{"compound": "Si3H", "space_group": "#164", "system": "sheet, 2-layer slab", "method": "HSEsol", "theoretical minimum direct band gap [eV]": 2.064}